Task: estimate the r2SCAN on r2SCAN+rVV10 geometries result for a surface Mo atom (bonded to 10 Mo, and to Cl of the adsorbate; level with the adsorbate-free surface's top heavy atom; one of 4 alike) beside reacted HfCp2Cl2 (split into C10H9ClHf (on Mo), H (on Mo) and Cl (on Mo)) on bare Mo(110) (coverage 0.89 per nm²) (remark: other products may be lower).
Answer: ground-state Bader charge of Mo 0.06 e and q_Bader(Mo) with the core hole (hole charge included) -0.36 e